Simulation summary

r²SCAN+rVV10 predicts that a film of CaO(100) on PbBrF(001) has a work of separation of 0.27 J/m², a shortest distance across of 3.23 Å and an interface dipole of -0.23 eV.
r²SCAN with HSE06 band edges predicts that the GaN(10-10)–ScCu interface (remark: this method failed its lab check) has an electron barrier of 0.82 eV and a hole barrier of 2.33 eV.
r²SCAN+rVV10 gives a film of WSi2(001) on hexagonal NbN(10-10) a work of separation of 2.33 J/m², a shortest distance across of 1.83 Å and a contact potential of -1.00 eV.
HSE06+SOC gives Cd0.8125Mg0.1875Te/MgTe on CdTe(001) an electron barrier from the first layer into the second of 0.834 eV, a hole barrier from the first layer into the second of 0.545 eV, a computed first layer's gap of 1.555 eV and a computed second layer's gap of 2.935 eV.
HSE06+SOC gives the interface of GaAs1−xPx (x = 0.0625) with GaAs1−xPx (x = 0.6875), strained to GaAs0.5P0.5 (001) an electron barrier from the first layer into the second of 0.137 eV, a hole barrier from the first layer into the second of 0.352 eV, a computed first layer's gap of 1.472 eV and a computed second layer's gap of 1.961 eV.
r²SCAN+rVV10 gives I4/mcm V5Si3(100) on Pm-3m RuAl(100) a work of separation of 6.17 J/m², a shortest distance across of 2.12 Å and a contact potential of -0.89 eV.
r²SCAN with HSE06 band edges predicts that the AlGaAs2(001)–PdSn3 interface (remark: this method failed its lab check) has an electron barrier of 0.91 eV and a hole barrier of 0.82 eV.
r²SCAN+rVV10 gives a film of LaSn3(110) on P2O5(100) a shortest distance across of 2.56 Å and an interface dipole of 0.25 eV.